{"formula": "Sr2CoNiO5", "sg": "P4/mmm", "xc": "PBE", "magnetic moment per atom [μB per atom]": 0.45}
{"formula": "ordered CoGe₀.₅Si₀.₅ (001)", "sg": "P2₁", "case": "4.5 Å thick", "xc": "PBEsol", "average nearest-neighbour interatomic distance [angstrom]": 2.272, "film thickness (nucleus to nucleus) [angstrom]": 3.682, "separation of the closest pair of atoms [angstrom]": 2.204}
{"formula": "MgSn₃O₄", "sg": "I4mm", "case": "free-standing 2D crystal, 1-layer", "xc": "PBE+D3(BJ)", "cleaving energy [J/m²]": 0.50}
{"formula": "4H-SnS₂", "sg": "P6₃mc", "case": "free-standing 2D crystal, 4 ML", "xc": "PBE+D3", "cleaving energy [J/m²]": 0.34}